BaSr2PbO5 [Immm] / DFT (r2SCAN) / mean Bader charge (Ba): 1.58 e / mean Bader charge (Sr): 1.57 e / mean Bader charge (Pb): 2.08 e / mean Bader charge (O): -1.36 e
CaPt2Al3 [C2/m] / DFT (r2SCAN) / mean Bader charge (Ca): 1.44 e / mean Bader charge (Pt): -3.44 e / mean Bader charge (Al): 1.81 e
phosgenite-type lead bromocarbonate / DFT (r2SCAN) / mean Bader charge (Pb): 1.40 e / mean Bader charge (C): 2.35 e / mean Bader charge (O): -1.28 e / mean Bader charge (Br): -0.66 e
DyMoB4 [Pbam] / DFT (r2SCAN) / mean Bader charge (Dy): 1.67 e / mean Bader charge (Mo): 0.75 e / mean Bader charge (B): -0.61 e